Calculated properties

(110)-oriented L10 FePd surface, t$_{film}$ = 5.7 Å | MEAM (force field) | surface energy γ: 2.07 J/m2
Li$_{3}$AuH$_{4}$O$_{4}$ [No. 8] | PBE+D3(BJ) | volume: 8.9 A^3/atom
(11-20)-oriented trigonal LiNbO$_{3}$ surface, t$_{film}$ = 7.7 Å | PBEsol | ionization potential: 7.19 eV
TaAl12 [Im-3], (001) surface, 3.8 Å film | r2SCAN | work function: 4.31 eV
Re$_{2}$B [No. 140] | LDA | near-Fermi-level density of states (DOS, window half-width ≈ 0.2 eV): 0.426 states/eV per atom
TeSe [No. 123] | PET-OMAD-S (machine-learned potential) | volume: 26.2 A^3/atom
(11-20)-oriented HfTaN$_{2}$ surface [No. 187], t$_{film}$ = 9.0 Å | PBEsol | work function: 4.16 eV
GaAlN$_{2}$ [No. 156], substitutional lead on the gallium site (site 1 of 2), site fraction 1/8 | PBEsol (remark: doubtful: the moment doesn't fit the electron count, so bands are partly filled on this k-mesh) | net spin magnetisation per cell: 0.875 μ_B | largest on-site spin moment: 0.300 μ_B
(110)-oriented TaTiC$_{2}$ surface [No. 123], t$_{film}$ = 8.8 Å | PBEsol | nearest-neighbor distance averaged over all atoms: 2.117 Å | extent of the slab's atomic coordinates along the surface normal: 6.667 Å | minimum atomic pair distance r$_{min}$: 2.045 Å
(001)-oriented tetragonal MoSi$_{2}$ surface, t$_{film}$ = 7.8 Å | rVV10 | work function: 4.56 eV [observed: MoSi2 (I4/mmm): work function = 4.5 eV]
3R-WS$_{2}$ [No. 160], free-standing 2D crystal, 5 layers thick | PBE+D3(BJ) | cleavage energy: 0.58 J/m2
LaBN$_{2}$ [No. 2], neutral native boron interstitial, calculated in a cell of 24 atoms | PBEsol | maximum change in position of a host atom: 0.284 Å
LuAgV4O12 [P-1], neutral O vacancy (site 6 of 6), 36-atom cell | B3LYP (remark: doubtful) | calculated width of the largest electronic gap close to E$_{F}$: 2.074 eV
zinc-blende GaBi [No. 216] | PBEsol | near-Fermi-level density of states (DOS, window half-width ≈ 0.2 eV): 0.095 states/eV per atom
C2Si [P3m1], (11-20) surface, 4.4 Å film | WC | work function: 4.87 eV
wurtzite InP [P63mc] | PET-OMat-S (machine-learned potential) | formation energy: -0.23 eV/atom [observed: InP (F-43m): formation enthalpy = -88.7 kJ/mol (298 K)]